Calculated properties

HfZrSiGeO8 (I-4) / DFT (PBE) (remark: doubtful) / hole conductivity effective mass (directional harmonic mean): 1.494 m_0
iridium ditelluride(001) surface (C2/m, No. 12), slab thickness = 9.0 Å / DFT (PBE) / N(E) within ~0.2 eV of E$_{F}$: 0.298 states/eV per atom